Calculated properties

Task: estimate the SCAN+rVV10 result for monoclinic CdPbBaO<sub>2</sub>Cl<sub>2</sub> [Cm, No. 8].
Answer: V/N 22.5 A^3/atom